formula; space group; system; functional; computed band gap [eV]
Zn2Ge3O8; C2/m; (100) surface, 14.4 Å film; HSE06; 4.42